{"formula": "sodium thioantimonate(III)", "sg": "R3c", "xc": "PET-OMat-S+D3(BJ) (machine-learned potential)", "frequency of the lowest Γ-point optical mode (negative values denote imaginary frequencies) [cm-1]": 68.49}
{"formula": "SiSn", "sg": "R-3m", "case": "+2% biaxial strain in the (11-20) plane, other dimensions held", "xc": "DFT (PBEsol)", "remark": "doubtful: the gap is so narrow that the bands may be crossed or inverted", "calculated bandgap [eV]": 0.03}
{"formula": "Ta-Nb-Ru compound TaNbRu2", "sg": "P4/mmm", "case": "(001) biaxial strain, ε = -0.8%", "xc": "PET-OMat-S (machine-learned potential)", "volume [Å³/atom]": 16.1}
{"formula": "lanthanum yttrium oxide", "sg": "P3m1", "case": "(0001) biaxial strain, ε = +3%", "xc": "vdW-DF-cx", "volume [Å³/atom]": 15.2}
{"formula": "ZrSiC2", "sg": "R3m", "xc": "BLYP", "calculated bandgap [eV]": 1.09}
{"formula": "TaWMo2Si8 (tantalum tungsten molybdenum silicide)", "sg": "I-4m2", "case": "+3% biaxial (001) strain at constant perpendicular cell length", "xc": "DFT (PBE)", "remark": "doubtful: the average over energy may be far from the value at the Fermi level itself, and can even change the other way", "N(E) within ~0.4 eV of EF [states/eV per atom]": 0.261}
{"formula": "In5Al2N7", "sg": "R-3m", "xc": "PET-MAD-S 1.6 (machine-learned potential)", "c44 [GPa]": 108.4, "Poisson's ratio from the Hill-averaged bulk and shear moduli": 0.270, "polycrystalline longitudinal sound velocity [km/s]": 6.812, "polycrystalline shear wave velocity [km/s]": 3.823, "Debye temperature from elastic constants [K]": 563.6}
{"formula": "Mo2S3Se", "case": "atomically thin sheet, ε_biax = -1% in plane", "xc": "revPBE", "remark": "doubtful", "electron affinity (EA) [eV]": 3.54}
{"formula": "BaCo2ZrO6 (barium cobalt zirconium oxide)", "sg": "P4/mmm", "xc": "DFT (PBE)", "remark": "doubtful: it includes the strain energy of another functional's geometry", "E_f [eV per atom]": -1.97}
{"formula": "Li2TaNbO6 (lithium tantalum niobium oxide)", "sg": "R-3", "case": "under 4 GPa", "xc": "DFT (PBEsol)", "volume strain εV [%]": -2.547}
{"formula": "Ni3S4", "sg": "Fd-3m", "case": "-1.5% uniaxial strain along [111]", "xc": "DFT (PBEsol)", "calculated bandgap [eV]": 0.00}
{"formula": "Re-Fe-Cu compound Re2FeCu", "sg": "Pmm2", "xc": "vdW-DF-cx", "remark": "doubtful: it includes the strain energy of another functional's geometry", "E_f [eV per atom]": 0.23}